Calculated properties

Be4As2S (space group P42/nmc) by r²SCAN+rVV10 => volume 15 Å³ per atom
Ag5Au3Si2 (space group Cm) by DFT (r2SCAN) => volume 18 Å³ per atom
Mn2Y2Te5 (space group Immm) by r²SCAN+rVV10 => volume 32 Å³ per atom
ZnGa2HfS6 (space group P1) by r²SCAN+rVV10 => volume 21 Å³ per atom
Nb3GaN6 (space group Pnma) by DFT (r2SCAN) => volume 12 Å³ per atom
Sn2W3 (space group P4/mmm) by DFT (r2SCAN) => volume 20 Å³ per atom
Nb4Si (space group R-3c), spin-paired calculation by DFT (r2SCAN) => volume 17 Å³ per atom
WCu3O5 (space group Pc) by r²SCAN+U => volume 12 Å³ per atom
Ge2S5 (space group Cm), spin-paired calculation by r²SCAN+rVV10 => volume 24 Å³ per atom
In2PdGeTe5 (space group P21) by r²SCAN+rVV10 => volume 31 Å³ per atom
LiCrB2O6H (space group Cc) by r²SCAN+U => volume 8 Å³ per atom
TaCuF8 (space group C2/m) by r²SCAN+rVV10 => volume 12 Å³ per atom
ScInHfS5 (space group P-1) by r²SCAN+rVV10 => volume 22 Å³ per atom
GeS4 (space group P21/c), no spin by r²SCAN+rVV10 => volume 26 Å³ per atom
Al11Ni12Si (space group P3) by DFT (r2SCAN) => volume 12 Å³ per atom
Cr8NiCd3S16 (space group P63mc) by DFT (r2SCAN) => volume 19 Å³ per atom
Ru3Ge (space group P21) by DFT (r2SCAN) => volume 14 Å³ per atom
HfTe4 (space group Ibam) by rev-vdW-DF2 => volume 33 Å³ per atom
La2CoSnO6 (space group P21/c) by r²SCAN+U+rVV10 => volume 13 Å³ per atom
Tc4As3 (space group Pnma) by DFT (r2SCAN) => volume 15 Å³ per atom
TiCrB2 (space group Pmc21) by DFT (r2SCAN) => volume 9 Å³ per atom
Ta3N4 (space group Pnnm) by DFT (r2SCAN) => volume 11 Å³ per atom
Si2BAs (space group Pna21) by DFT (r2SCAN) => volume 16 Å³ per atom
ZnVZr (space group R3m) by DFT (r2SCAN) => volume 17 Å³ per atom
GaMn2B2 (space group Cmmm) by DFT (r2SCAN) => volume 10 Å³ per atom
MnSnS2 (space group Pmn21) by r²SCAN+rVV10 => volume 23 Å³ per atom
Ba2SiSb6 (space group C2/m) by DFT (r2SCAN) => volume 34 Å³ per atom
V4Nb2O9 (space group P-3c1) by DFT (r2SCAN) => volume 11 Å³ per atom
Ti3InBi (space group I4/mmm) by r²SCAN+rVV10 => volume 20 Å³ per atom
KCuNiF6 (space group F-43m) by hybrid DFT (HSE06) => volume 13 Å³ per atom
V2GaO4 (space group I41/amd) by r²SCAN+U => volume 10 Å³ per atom
Y2CoVN4 (space group Pmmm) by DFT (r2SCAN) => volume 12 Å³ per atom